Calculated properties

Q: What does DD-RSH-CAM give for Mn on Ta's site in B-Ta2O5 (space group C2/c) (remark: less sure for a partly filled d or f shell; this method missed its lab check)?
A: The donor level (+1/0) above E_v is 1.73 eV, the donor level (+1/0) below E_c is 3.92 eV, the triple acceptor level (-2/-3) above E_v is 3.40 eV and the triple acceptor level (-2/-3) below E_c is 2.26 eV.